First-principles data

Formula  Space group  Functional  Formation energy per atom [eV per atom]
CdSnBi2 intermetallic  I-42d  r²SCAN  0.05